Computed values

## Pb2CdSeTe2 in C2/m, (110) surface, 12.5 Å film
TPSS results
electron affinity: 3.65 eV